DFT results

With r²SCAN, we obtain for missing N atom near the interface of a Si3N4 film on Si(001) (2.4 Å from interface 1 in a-Si3N4, coordinated by 3 Si) (remark: one site in one model; one charge is only metastable; includes a wider rearrangement of the stack; not converged with the cell's size; the same calculation in HSE06 missed its lab check) a thermodynamic transition level ε(+1/0) relative to the Si valence band maximum of 1.19 eV.